Computed values

HSE06 run on ZnNa2SiS4 (space group I-4), at 2 GPa finished: theoretical electronic band gap = 4.6 eV
PET-OMat-S (machine-learned potential) run on Ga2Ir2ZrHfMg2 (space group P-4m2) finished: E_f = -0.5 eV per atom